Simulation summary

| Crystal | Space group | Functional | N(E) within ~0.4 eV of EF [states/eV per atom] |
|---|---|---|---|
| TaS2 | Pa-3 | optB86b-vdW | 0.882 |